Computed values

Ba<sub>4</sub>CaO<sub>5</sub> (space group I4/m, tetragonal) / rigid-ion Morse (force field) / atomic volume: 19.3 Å^3/atom
TaNb<sub>2</sub>MoC<sub>4</sub> (space group Cm, monoclinic), sheared by +5.4% between the [100] and [010] axes / PET-OMat-S (machine-learned potential) / E<sub>strained</sub> − E<sub>unstrained</sub>: 21.66 meV atom⁻¹ / τ: 11.30 GPa